Computed values

When an oxygen dopant on a nitrogen site in orthorhombic In4 N1 P3 [#38] (1 in 4) is calculated with r²SCAN, the unit cell dimension a is 4.055 Å, the lattice parameter b is 8.057 Å, the length of lattice vector c is 11.35 Å, the average distance from the dopant site to its 4 nearest neighbors is 2.395 Å and the ΔV/V (per-atom volumes) is 0.903 %. When the (1 0 0) facet of tetragonal Ge2 Ti3 Zr1 [#107] (5.6 Å film) is calculated with HSEsol, the vacuum work function is 3.78 eV. We ran mBEEF on the (1 1 0) facet of tetragonal Br5 Cs1 Rb4 [#139] (10.4 Å film) and found that its ionization energy is 6.21 eV. When an antimony dopant on a silicon site (6-fold site) in triclinic Al2 Fe3 Si3 [#2] (1 in 12) is calculated with r²SCAN (remark: doubtful), the substitution energy E$_{sub}$ is 1.90 eV. We ran r2SCAN+rVV10 on the (11$\bar{2}$0) facet of trigonal Cl6 Cs1 Mn1 V1 [#149] (12.6 Å film) and found that its ionization energy is 6.17 eV. When a neutral antimony vacancy (site 2 of 3) in rhombohedral In4 P1 Sb3 [#160] (32-atom cell) is calculated with HSE06, the density of states within about 0.4 eV of the Fermi energy is 0.099 states/eV per atom. We ran LDA on rhombohedral Al3 In5 Pt6 Si1 [#146] and found that its density of states within about 0.4 eV of the Fermi energy is 0.236 states/eV per atom. We ran PBEsol on a neutral niobium vacancy in tetragonal Co9 Nb2 Ta1 [#123] (48-atom cell) and found that its average nearest-neighbor outward relaxation at the defect site is -0.102 Å and its largest displacement of a host atom is 0.104 Å.